Computed values

Calculations on the band of the O-C stretch of CH3 bonded to O (the 2nd highest in wavenumber of 3 such; one mode per cell) at the reacting site before the step O-H* + O-Hf(OMe)3* → (O)2Hf(OMe)2* + MeOH (earlier: Hf(OMe)4 monomer binds at O-H and loses OMe as MeOH) on amorphous SiO2 with a surface OH density of 4.1 nm⁻² (1.5 nm² cell) with r²SCAN+rVV10 (remark: not checked against measurements; one small patch, and a learned potential made the glass) yield an infrared intensity (per cell, field normal to the surface) of 42 km/mol.

With DFT (PBEsol), we obtain for the band of the symmetric Si-Cl stretch of Cl bonded to Si (mixed with the Si-Si stretch of Si bonded to three Cl and Si; the highest in wavenumber of 3 such; one mode per cell) at the reacting site before the step O-Si(SiCl3)Cl2* + H2O → O-Si(SiCl3)Cl(OH)* + HCl (earlier: Si2Cl6 binds at O-H and loses Cl as HCl; SiCl3 = trichlorosilyl) on amorphous InGaZnO4 with a surface OH density of 6.9 nm⁻² (1.2 nm² cell) (remark: not checked against measurements; one small patch, and a learned potential made the glass; rough, from few k-points) an infrared intensity (per cell, summed over both in-plane directions) of 66 km/mol.

With rev-vdW-DF2, we obtain for the band of the symmetric C-H stretch of CH3 bonded to N (the lower in wavenumber of 2 such; one mode per cell) at the reacting site after the step N-H* + Hf(NMe2)4 → N-Hf(NMe2)3* + HNMe2 on (10-10) surface of β-Si3N4 bearing 4.5 NH2 and 4.5 NH per square nanometer (1.3 nm² cell) (remark: not checked against measurements; the product may have lower forms) an infrared intensity (per cell, field normal to the surface) of 0.0 km/mol.

Calculations on the band of the symmetric Sn-H stretch of SnH3 bonded to Si (one mode per cell) at the reacting site after the step SnH4(g) → SnH3* + H* (at two bonded surface atoms (bare Si and bare Si)) on otherwise H-saturated Si(110) surface (1.3 nm² cell) with r²SCAN+rVV10 (remark: not checked against measurements; the product may have lower forms) yield an infrared intensity (per cell, field normal to the surface) of 61 km/mol.